Simulation summary

Fe Σ3(111) with Ti and Zr | PBE | segregation energy -0.977 eV per solute | boundary expansion 1.54 Å